[optB86b-vdW] Si2H2BrCl in Pm: formation energy per atom = -0.40 eV atom⁻¹